Simulation summary

r²SCAN run on Sc4Pd15Bi [P4/mmm] finished: interband contribution to ε2 at 0.5 eV = 40, interband contribution to ε2 at 0.75 eV = 36, interband contribution to ε2 at 1 eV = 22, interband contribution to ε2 at 1.25 eV = 20, interband contribution to ε2 at 1.5 eV = 20, interband contribution to ε2 at 2 eV = 27
r²SCAN run on ZnAu5Li6 [C2/m, #12] finished: interband contribution to ε2 at 3 eV = 5.1, interband contribution to ε2 at 5 eV = 2.9
r²SCAN run on IrTa3Zr2 [P63/mmc, #194] finished: interband contribution to ε2 at 3 eV = 14, interband contribution to ε2 at 5 eV = 11
r²SCAN run on Fe3Ta2Si [P63/mmc, #194] finished: interband contribution to ε2 at 0.5 eV = 76, interband contribution to ε2 at 0.75 eV = 64, interband contribution to ε2 at 1 eV = 58, interband contribution to ε2 at 1.25 eV = 44, interband contribution to ε2 at 1.5 eV = 31, interband contribution to ε2 at 2 eV = 24
r²SCAN run on CoMnCaC2 [I-4m2, #119] finished: interband contribution to ε2 at 3 eV = 8.0, interband contribution to ε2 at 5 eV = 9.2
r²SCAN run on Sc4SnBiN2 [P-6m2] finished: interband contribution to ε2 at 0.5 eV = 38, interband contribution to ε2 at 0.75 eV = 52, interband contribution to ε2 at 1 eV = 43, interband contribution to ε2 at 1.25 eV = 31, interband contribution to ε2 at 1.5 eV = 15, interband contribution to ε2 at 2 eV = 12
r²SCAN run on NiZr2N2 [I4/mmm] finished: interband contribution to ε2 at 0.5 eV = 19, interband contribution to ε2 at 0.75 eV = 14, interband contribution to ε2 at 1 eV = 9.7, interband contribution to ε2 at 1.25 eV = 8.7, interband contribution to ε2 at 1.5 eV = 8.8, interband contribution to ε2 at 2 eV = 10
r²SCAN run on RuNdGe [P4/nmm, #129] finished: interband contribution to ε2 at 0.5 eV = 50, interband contribution to ε2 at 0.75 eV = 23, interband contribution to ε2 at 1 eV = 20, interband contribution to ε2 at 1.25 eV = 21, interband contribution to ε2 at 1.5 eV = 16, interband contribution to ε2 at 2 eV = 16
r²SCAN run on YNiB4 [Cmmm] finished: interband contribution to ε2 at 3 eV = 11, interband contribution to ε2 at 5 eV = 8.1
r²SCAN run on GaTi6C4 [Cmcm, #63] finished: interband contribution to ε2 at 0.5 eV = 29, interband contribution to ε2 at 0.75 eV = 30, interband contribution to ε2 at 1 eV = 21, interband contribution to ε2 at 1.25 eV = 23, interband contribution to ε2 at 1.5 eV = 20, interband contribution to ε2 at 2 eV = 19
r²SCAN run on Al2Ga7Mg2 [P-1, #2] finished: interband contribution to ε2 at 0.5 eV = 156, interband contribution to ε2 at 0.75 eV = 105, interband contribution to ε2 at 1 eV = 87, interband contribution to ε2 at 1.25 eV = 72, interband contribution to ε2 at 1.5 eV = 53, interband contribution to ε2 at 2 eV = 36
r²SCAN run on full-Heusler VCo2Si finished: interband contribution to ε2 at 3 eV = 44, interband contribution to ε2 at 5 eV = 9.0